Computed values

When CaPt2In7 in I4/mmm, No. 139 is calculated with r2SCAN, the shear modulus is 33 GPa and the Young's modulus is 86 GPa. We ran r2SCAN+U on FeAlO3 in C2/m, No. 12 and found that its shear modulus is 71 GPa and its Young's modulus is 188 GPa. We ran r2SCAN+rVV10 on MgIn4Te4 in R-3m and found that its shear modulus is 14 GPa and its Young's modulus is 35 GPa. When Co6Ta2Mo2O17 in R32 is calculated with r2SCAN+U+rVV10, the shear modulus is 40 GPa and the Young's modulus is 102 GPa. We ran r2SCAN on Ba2O(O2) in P4/nmm and found that its shear modulus is 36 GPa and its Young's modulus is 92 GPa. When LuScO3 in Ibca, No. 73 is calculated with r2SCAN, the shear modulus is 80 GPa and the Young's modulus is 207 GPa. We ran r2SCAN+rVV10 on NaLiMg4Ga2Te8 in P-42m and found that its shear modulus is 11 GPa and its Young's modulus is 30 GPa. When pyrochlore Bi2Zr2O7 is calculated with r2SCAN, the shear modulus is 77 GPa and the Young's modulus is 199 GPa. We ran r2SCAN on Y5Rh2Bi in I4/mcm, No. 140 and found that its shear modulus is 18 GPa and its Young's modulus is 50 GPa. We ran r2SCAN on ZrNb3In10 in Amm2, No. 38 and found that its shear modulus is 57 GPa and its Young's modulus is 142 GPa. When Co2ZnGa4Ge in P2, No. 3 is calculated with r2SCAN+rVV10, the shear modulus is 72 GPa and the Young's modulus is 180 GPa. When Ni3Rh2Pt4Ag2 in R-3m, No. 166 is calculated with r2SCAN, the shear modulus is 75 GPa and the Young's modulus is 201 GPa.